Formula; Symmetry; Theory; Mean interband ε2 from 800 to 2500 nm
K6Hg2O; Fm-3m, no. 225; r2SCAN; 13